Computed values

When the silicon nitride cluster model Si(NHSiH3)2(NH2)-NHSiH3 in the second intermediate state of its Si–N bond-breaking reaction with H3PO4 in water (3 further explicit waters, etchant at 1 mol/L, associative path; at this point: adduct) is calculated with B3LYP-D4/C-PCM, the Si–N distance to the leaving group is 2.002 angstrom, the length of the new Si-O bond is 1.666 angstrom and the ∠(new ligand–central atom–leaving group) is 86 degrees.